Simulation summary

LaPt3S4 [Pm-3n]; hybrid DFT (HSE06); calculated band gap Eg 0.00 eV
monoclinic K2CaThO4 [P2/m]; DFT (r2SCAN); effective mass of holes in a direction inclined at 14° to [10−1] 1.1 m_e; hole mass along the b-axis 4.7 m_e; effective mass of holes in a direction inclined at 10° to [101] 7.9 m_e
CaSnV2O8 [C2/m]; r2SCAN shifted to the HSE06 gap; n∞ 1.93; electronic contribution to the dielectric constant 3.73; 589 nm refractive index 1.98; optical birefringence (λ → ∞) 0.089; birefringence value (Δn) at λ = 589 nm 0.091; Abbe number (νd) 28
hexagonal Mg5Ga [P-6m2]; DFT (r2SCAN); absorption cross section per unit volume of a small sphere in water from 400 to 700 nm 5.4 μm²/μm³; absorption cross section per unit volume of a small sphere in water from 700 to 1350 nm 1.3 μm²/μm³
hexagonal RuNb3S6 [P6_322]; DFT (r2SCAN); main component Vzz of the EFG tensor at Ru 3.69 ×10²¹ V/m²; EFG asymmetry parameter η at the Ru site 0.00; Ru NQCC (absolute value) 41.0 MHz; position of the highest-frequency peak in the ruthenium NQR spectrum 12.3 MHz; main component Vzz of the EFG tensor at S 4.80 ×10²¹ V/m²; EFG asymmetry parameter η at the S site 0.17
orthorhombic AgGa(SeO3)2 [Pnma]; DFT (r2SCAN); 4p orbital population per Se atom (occupied states) 2.1; Se 4p-band center vs. VBM (occupied states) -5.30 eV; 2p orbital population per O atom (occupied states) 4.9; O 2p-band center vs. VBM (occupied states) -3.23 eV
monoclinic RbLuGeSe3 [P2_1/m]; r2SCAN+rVV10; formation energy per atom -1.39 eV/atom
NaCd2GaS4 [I-42m]; r2SCAN shifted to the HSE06 gap; n⊥c (λ = 589 nm) 2.30; refractive index for 589 nm light polarised parallel to the c-axis 2.28